DFT results

Calculations on tetragonal zinc orthotitanate with r²SCAN yield an ε_STH − ε_VBM of 1.29 eV and a self-trapping energy for holes of 0.466 eV. With r²SCAN, we obtain for TaSbO4 [Pnna] an ε_STH − ε_VBM of 1.39 eV and a self-trapping energy for holes of 0.43 eV. With r2SCAN+rVV10, we obtain for Li7NbO6 [R3, #146] an ε_STH − ε_VBM of 2.30 eV and a self-trapping energy for holes of 0.838 eV. Calculations on wurtz-stannite Li2CdGeO4 with r²SCAN yield an ε_STH − ε_VBM of 2.15 eV and a self-trapping energy for holes of 0.66 eV. Calculations on ilmenite-type ZnSnO3 [R-3] with r²SCAN yield an ε_STH − ε_VBM of 1.18 eV and a self-trapping energy for holes of 0.32 eV. Calculations on zircon-type ScPO4 [I41/amd] with r²SCAN yield an ε_STH − ε_VBM of 1.37 eV and a self-trapping energy for holes of 0.398 eV. Calculations on Hg2Mo2O7 [P2/c, #13] with r²SCAN yield an ε_STH − ε_VBM of 0.62 eV, a self-trapping energy for holes of 0.19 eV and a STH level depth on oxygen of 0.00 eV. Calculations on RbScO2 [P63/mmc, #194] with r²SCAN yield an ε_STH − ε_VBM of 1.50 eV and a self-trapping energy for holes of 0.49 eV. Calculations on scheelite-type erbium orthovanadate with r²SCAN yield an ε_STH − ε_VBM of 1.06 eV and a self-trapping energy for holes of 0.28 eV. With r²SCAN, we obtain for Sr2Hf3O8 [C2/m, #12] an ε_STH − ε_VBM of 2.23 eV and a self-trapping energy for holes of 0.792 eV. Calculations on KPb2(CO3)2F [P63/mmc, #194] with r2SCAN+rVV10 yield an ε_STH − ε_VBM of 2.09 eV and a self-trapping energy for holes of 0.84 eV. Calculations on ZrSnO4 [Cmmm] with r²SCAN yield an ε_STH − ε_VBM of 1.45 eV and a self-trapping energy for holes of 0.34 eV.